Calculated properties

| Compound | Space group | Theory | Remark | Result |
|---|---|---|---|---|
| orthorhombic Sr3AsSb | Pmmn | r²SCAN | without LO-TO splitting | highest Γ-point phonon frequency 168 cm^-1 |
| monoclinic PtHfS3Se | Cm | rVV10 | doubtful: it relaxed to a cell whose proportions differ from the given one's by over 8%; without LO-TO splitting | highest Γ-point phonon frequency 313 cm^-1 |
| monoclinic PbCa2SrTeSe3 | Pm | r2SCAN-L | - | mixing energy relative to SrCa2PbTe4 and SrCa2PbSe4 in the P2/m structure 22.33 meV per atom |
| monoclinic AgZnAu10 | C2/m | PET-MAD-S 1.6 (machine-learned potential) | - | ΔHf -0.05 eV per atom |